compound  space group  system  method  remark  result
isolated Sc⁰–Co⁰ atom pair  -  lowest-energy state found, with respect to the isolated atoms  scalar-relativistic Hartree-Fock  not checked against measurements  interaction energy (1.1 Å apart) 39.03 eV; interaction energy (1.2 Å apart) 25.19 eV; interaction energy (1.3 Å apart) 17.09 eV; interaction energy (1.4 Å apart) 12.66 eV; interaction energy (1.5 Å apart) 10.19 eV; interaction energy (1.6 Å apart) 8.177 eV
the gas-phase silylation Ti(N(CH3)2)3Cp + SiH4 → Ti(N(CH3)2)3(SiH3) + CpH  -  -  ωB97X-D3(BJ)  -  activation entropy at 298 K and 1 bar (from separated reactants, singlet path) -149.5 J/(mol K); zero-point contribution to the activation enthalpy (from separated reactants, singlet path) -1.5 kJ/mol
bare (110) face of tungsten  -  tetrakis(ethylmethylamido)hafnium adsorbed on a full inhibitor layer of bis(dimethylamino)dimethylsilane (bound by SiMe2(NMe2)2 → SiC4H12N* + C2H6N*; 1.3 per nm²), less one molecule per cell,, lateral cell area: 1.48 nm²  transition-state theory on r²SCAN+rVV10  not checked against measurements; with estimated vibrations  Arrhenius activation energy of molecular desorption (250 °C) 2.38 eV; log10 of the prefactor of molecular desorption in s⁻¹ (250 °C) 24.1; log10 of the rate constant of molecular desorption in s⁻¹ (150 °C) -4.3; log10 of the rate constant of molecular desorption in s⁻¹ (250 °C) 1.2; log10 of the rate constant of molecular desorption in s⁻¹ (350 °C) 4.9
gas-phase reaction GaH3(thf) → GaH3 + THF  -  thf: tetrahydrofuran  a collision-limit estimate on ωB97M-V//PBE0-D3(BJ)  not checked against measurements  log10 of an upper bound on the high-pressure rate constant in s⁻¹ (200 °C) 9.1; log10 of an upper bound on the high-pressure rate constant in s⁻¹ (300 °C) 10.4; log10 of an upper bound on the high-pressure rate constant in s⁻¹ (400 °C) 11.3
monoclinic Ga2O3  -  point defect F_i, in the energetically most favorable arrangement on its migration route  DFT-r2SCAN  not checked against measurements  lowest principal value of the elastic dipole (positive if it expands the crystal) (charge -1, Fermi level at the valence band top) 8.6 eV; middle principal value of the elastic dipole (positive if it expands the crystal) (charge -1, Fermi level at the valence band top) 10.8 eV; highest principal value of the elastic dipole (positive if it expands the crystal) (charge -1, Fermi level at the valence band top) 15.0 eV
C-doped tetragonal Hf0.5Zr0.5O2 (P42/nmc) with 3.12% of the cation sites substituted  -  cell and ions relaxed to zero stress, single Zr16Hf15CO64 SQS cell  DFT-HSE06  the same calculation in r2SCAN+rVV10 missed its lab check; the tetragonal cell is distorted, and is tetragonal only on average  mean static permittivity (at fixed strain) 31.1; lowest principal static permittivity (at fixed strain) 19.7; middle principal static permittivity (at fixed strain) 33.8; highest principal static permittivity (at fixed strain) 39.7
AlCl adsorbed on Al/Ir-terminated IrAl(110)  -  -  optB88-vdW//rev-vdW-DF2  the same calculation in rev-vdW-DF2 missed its lab check on binding energies  harmonic free energy of adsorption at 10 Pa (200 °C) -2.05 eV; harmonic free energy of adsorption at 10 Pa (300 °C) -1.81 eV; harmonic free energy of adsorption at 10 Pa (400 °C) -1.57 eV
gaseous Co(MeCp)(CO)2  -  name: dicarbonyl(methylcyclopentadienyl)cobalt  B2GP-PLYP-D3(BJ)//ωB97X-D3(BJ)  this method's mean absolute error is over its lab check's limit; the double hybrid and the other functionals disagree; spin-contaminated  adiabatic ionization energy 8.00 eV
lanthanum and tantalum co-doped Hf0.5Zr0.5O2, monoclinic P21/c polymorph, 3.12% and 3.12% of cation sites respectively  -  cell and ions relaxed to zero stress, single Hf15Zr15LaTaO64 SQS cell  DFT-PBEsol  not checked against measurements  shortest edge of the pseudocubic cell 5.128 Å; middle edge of the pseudocubic cell 5.208 Å; longest edge of the pseudocubic cell 5.288 Å
α-Al2O3  R-3c  F on O's site next to a vacancy of O, charge 0, spin 1/2, about C1 symmetry, nucleus: Al with 3 O at 1.87 to 2.05 Å, with the most spin  r²SCAN on HSE06 geometries  the isotropic part lacks core polarization  isotropic ²⁷Al hyperfine coupling a 123 MHz; axial ²⁷Al hyperfine coupling b (A∥ = a + 2b) 33.4 MHz
reaction NiCp(NO)* + H* → Ni(NO)* + CpH* on Ni-terminated δ-Ni2Si(100) (axes b < a < c)  -  -  r²SCAN+rVV10//rev-vdW-DF2  this method puts whole depositions too far uphill  reaction energy (each species adsorbed separately) -0.08 eV
amorphous In-Ga-Zn-O (In:Ga:Zn = 4:2:3)  -  O atom (bonded to 4 In at 2.14 to 2.28 Å), sample 4, generated by quenching, no defect introduced  r²SCAN with semicore states  such values missed their lab check; a learned potential made the glass  quadrupole coupling C_Q of ¹⁷O 2.17 MHz
product adduct of the vapor-phase abstraction step MoOCl3 + SiH3 → MoOCl2 + SiH3Cl  -  total spin 1  PBE0-D3(BJ)//ωB97X-D3(BJ)  not checked against measurements  enthalpy at 298 K relative to the separated reactants -148.6 kJ/mol
(101) face of low-cristobalite SiO2 carrying 4.9 F atoms per nm²  -  recoil ejection of O from the surface, single recoil event of 11.92 eV, O knocked outward at 0° to the surface normal, starting 1.42 Å below the highest atom, 2 O-Si bonds to the substrate, 1.63 nm² supercell at 0 K  r²SCAN molecular dynamics  -  greatest force pulling the O back 8.08 eV/Å; rise of the O at the greatest force 0.98 Å; angle of its flight from the normal (as the O comes clear) 37 degrees; kinetic energy of its lateral motion (as the O comes clear) 0.09 eV; kinetic energy of the slab (as the O comes clear) 1.77 eV; largest displacement in the slab (as the O comes clear) 1.15 Å
splitting of adsorbed Al(N(CH3)2)F2 into surface-bound Al(N(CH3)2)F and one fluorine adatom on the Al/Ni-terminated (110) face of NiAl  -  -  rev-vdW-DF2  this method missed its lab check  activation barrier from the adsorbed reactant 0.78 eV; energy of the transition state relative to the gas-phase reactant -1.51 eV
monoclinic ZrO2 (P21/c) alloyed with Ti at 6.25% of the metal sites  -  epitaxially strained to the (111) plane of the polar phase at +2% biaxial strain, in its own lowest-energy orientation, single Zr30Ti2O64 SQS  DFT (LDA)  not checked against measurements  mean static permittivity (at fixed strain) 22.2; static permittivity normal to the film (at fixed strain, with its long axis at about 55° to the film's normal, its twofold axis at about 55° to the film's normal and the normal within its obtuse angle) 22.9; mean optical permittivity 5.61; lowest principal static permittivity (at fixed strain) 18.2; middle principal static permittivity (at fixed strain) 23.6; highest principal static permittivity (at fixed strain) 24.8
InSb  -  point defect As_In  DD-RSH-CAM  a charge may not be stable; a lower state may be missing; this method missed its lab check  highest stable charge 2 e
SiO2 glass with six Si atoms per OH group (represented by Si36O75H6)  -  reaction Si-OH + NH3 → Si-NH2 + H2O of one molecule with one Si-OH bond, one typical bond, r(Si–O) = 1.61 Å, CN(attacked Si) = 4 O, CN(leaving O) = 1 H + 1 Si, θ at O = 123° relative to the bond  rev-vdW-DF2 on r²SCAN+rVV10 geometries  the same calculation in r2SCAN+rVV10 missed its lab check on reaction energies; the glass is a bond-switching model  reaction energy (from the free gas and the empty glass, with the by-product removed to the gas, negative if favourable) 0.44 eV
wurtzite GaN with 25% Nd on the cation sublattice  -  cell and ions relaxed to zero stress, single Ga36Nd12N48 SQS cell  DFT-r2SCAN  the same calculation in r2SCAN+rVV10 missed its lab check  optical permittivity perpendicular to c 6.35; optical permittivity along c 6.36
bare (111) face of copper  -  reaction Ru(EtCp)2 → C14H17Ru* + H* (by C-H scission; Ru(EtCp)2 = bis(ethylcyclopentadienyl)ruthenium) at a full inhibitor layer of pyridine (bound by pyridine → C5H4N* + ½ H2; 4.7 per nm²), less one molecule per cell,, in-plane cell area 1.48 nm², pressure of the gas 10 Pa  transition-state theory on r²SCAN+rVV10  not checked against measurements; an unconfirmed saddle; with estimated vibrations  Arrhenius activation energy of the reaction from the adsorbed state (250 °C) 1.82 eV; log10 of the prefactor of the reaction from the adsorbed state in s⁻¹ (250 °C) 13.9; log10 of the rate constant of the reaction from the adsorbed state in s⁻¹ (250 °C) -3.7; log10 of the reverse rate constant in s⁻¹ (250 °C) 7.5; log10 of the reaction probability per collision (250 °C) -14.4
amorphous Si3N4 surface with 4.3 NH2 nm⁻² and 4.3 NH nm⁻²  -  reaction N-H* + Hf(MeCp)2Me(OMe) → N-Hf(MeCp)2(OMe)* + CH4 (Hf(MeCp)2Me(OMe) = methoxo(methyl)bis(methylcyclopentadienyl)hafnium) at a full inhibitor layer of acetic acid (bound by AcOH + NH2* → C2H3O2* + NH3; 4.3 per nm²), in-plane cell area 1.16 nm², pressure of the gas 10 Pa  transition-state theory on HSE06-D3(BJ)//r²SCAN+rVV10  not checked against measurements; a spectator ligand has slipped on or left its metal; its edge-sharing tetrahedra may be unusually reactive; one patch of a glass that a learned potential made; the slab has a lower form; with estimated vibrations  log10 of the rate constant of the reaction from the adsorbed state in s⁻¹ (250 °C) -15.7
gas-phase reaction IrCp(cod) → Ir(cod) + Cp  -  cod: 1,5-cyclooctadiene  PBE0-D3(BJ)  -  shortest Ir-C distance to the leaving ligand in the reactant 2.193 Å; longest Ir-C distance to the leaving ligand in the reactant 2.273 Å; total Wiberg-Mayer bond order to the leaving ligand 1.24; Bader charge on the leaving ligand in the reactant -0.25 e; electronic dissociation energy to unrelaxed fragments 528 kJ/mol
removal of one bromine atom from an isolated CHCl2Br molecule to leave CHCl2  -  -  r²SCAN-D4//ωB97X-D3(BJ)  not checked against measurements  bond dissociation energy at 0 K 2.35 eV
an isolated pair of neutral Mg and Rb atoms  -  lowest electronic state found, relative to the separate atoms  scalar-relativistic Hartree-Fock  not checked against measurements  interaction energy (3 Å apart) 0.841 eV; interaction energy (3.25 Å apart) 0.487 eV; interaction energy (3.5 Å apart) 0.274 eV
initially clean Si(100)-p(2×2) with buckled dimers after adsorption of 6.8 H atoms per nm²  -  removal of one surface atom as SiH(g), lateral cell area of 1.18 nm²  HSE06//r²SCAN+rVV10  not checked against measurements; an upper bound  removal energy (at the easiest site found, with any ligands taken from the surface) 6.86 eV
fluorinated (110) face of rutile-phase SnO2 carrying 9.3 fluorine atoms per square nanometer  -  ligand transfer F* + AlCl(CH3)2 → CH3* + AlFCl(CH3), which hands CH3 to a top Sn atom (originally bonded to 5 O and 1 F), lateral cell area of 1.29 nm²  RPBE//r²SCAN+rVV10  r2SCAN+rVV10 missed its lab check on barriers; a barrierless path may exist; a higher saddle may lie on the way; a lower path may exist; much of the barrier may be the way back from a partly reacted state; other bonds change too; sensitive to the slab's thickness; the path was followed in a higher electronic state  transition-state energy (relative to the separated reactants) 0.66 eV; reverse barrier (from the adsorbed products) 1.64 eV
low-density a-InGaZnO4 (ρ = 5.53 g/cm³)  -  In atom (bonded to 6 O; 3.00 Å from the defect) at interstitial H (charge +1; as a hydroxyl; nearest metals Ga at 2.3 Å, Ga at 2.3 Å, Zn at 2.5 Å, In at 2.9 Å and In at 3.0 Å)  DFT-r2SCAN  not checked against measurements; a learned potential made the glass; includes a lasting rearrangement of the glass; without the cell's charged background, about 0.2 eV higher per unit of positive charge; with the core hole its sign may differ  initial-state In 1s binding-energy shift (relative to its element's mean in the defect-free film) 0.07 eV; initial-state In 1s binding-energy shift (relative to the same atom without the defect) 0.04 eV
the gas-phase ion-pair formation e⁻ + MoCpMe → MoMe⁺ + Cp⁻ + e⁻  -  -  r²SCAN-D4//ωB97X-D3(BJ)  not checked against measurements  thermochemical threshold energy at 0 K 8.84 eV
amorphous In-Ga-Zn oxide (In:Ga:Zn = 3:1:2)  -  O atom (bonded to 1 In, 1 Ga and 1 Zn; 2.98 Å from the defect) at an O vacancy (charge 0; the missing O was bonded to 1 In, 1 Ga and 2 Zn; nearest metals Ga at 1.8 Å, Zn at 1.9 Å, Zn at 2.4 Å, In at 2.5 Å and In at 3.4 Å)  DFT-r2SCAN  such values missed their lab check; a learned potential made the glass  quadrupole coupling C_Q of ¹⁷O 4.61 MHz; field-gradient asymmetry η 0.77
amorphous oxide of In and Ga in the atomic ratio 1:1  -  O atom (neighbours In at 2.07 Å (which has 5 O), In at 2.07 Å (6 O), In at 2.08 Å (6 O)), defect-free quenched configuration #2, spectral broadening 1 eV, measured ZnO peak used as the energy calibration standard  LAK with a full core hole on r²SCAN geometries  such values missed their lab check; a learned potential made the glass  onset of the O K-edge absorption (where the cross-section reaches 0.25 Mb) 531.30 eV; centroid of the O K-edge absorption (over 528 to 548 eV) 538.27 eV; peak energy of the O K-edge absorption (1st of 3 peaks) 532.7 eV; peak energy of the O K-edge absorption (2nd of 3 peaks) 539.2 eV; peak energy of the O K-edge absorption (3rd of 3 peaks) 545.6 eV
SiCl2 adsorbate on the CoSi(100) slab with mixed Co–Si termination and a pre-existing O adlayer of 10.2 atoms/nm²  -  simulation cell of 1.17 nm² in the surface plane  rev-vdW-DF2  the surface itself rearranges; the layer rearranges into a lower form than its reference; the layer has a lower arrangement that the search missed; may include a further rebuilding of the surface  shortest bond from adsorbate Si to surface Co 2.21 Å; shortest bond from adsorbate Si to surface Si 2.66 Å; longest Cl-Si bond length within the adsorbate 2.10 Å
SiCl* + H* → HCl* + Si* on an Si-terminated NbSi2(10-12) slab  -  -  harmonic transition-state theory on r²SCAN+rVV10//rev-vdW-DF2  the same calculation in rev-vdW-DF2 missed its lab check on barriers  log10 of the forward rate constant in s⁻¹ (200 °C, per site at unit coverages) -8.4; log10 of the forward rate constant in s⁻¹ (300 °C, per site at unit coverages) -4.6; log10 of the forward rate constant in s⁻¹ (400 °C, per site at unit coverages) -2.0; log10 of the backward rate constant in s⁻¹ (300 °C, per site at unit coverages) 9.3